Simulation summary

InGaZnO4 [P2/m], Zn on Ga's site next to Zn on Ga's site, Ga and Zn ordered in rows, charge +1, spin 3/2, about Cs symmetry, nucleus: Zn with 5 O at 1.96 to 2.07 Å, part of the defect, 2.0 Å from the atom with the most spin / HSE06 / C_Q(⁶⁷Zn): -24.8 MHz / quadrupolar asymmetry parameter η_Q: 0.14 / ∫(ρ↑ − ρ↓) dV over the atom's Voronoi cell: -0.011 electrons / atomic s spin population ρ_s (PAW sphere): -0.010 electrons / integrated p spin density inside the atomic PAW sphere: -0.014 electrons / atomic d spin population ρ_d (PAW sphere): 0.012 electrons
wurtzite zinc oxide [No. 186], missing Zn atom, charge +1, spin 3/2, about C3v symmetry, nucleus: Zn with 4 O at 1.96 to 1.98 Å, 4.84 Å from the atom with the most spin, mean of 6 alike / HSE06 (remark: the sign means little, as η is near 1) / C_Q(⁶⁷Zn): 2.58 MHz / quadrupolar asymmetry parameter η_Q: 0.95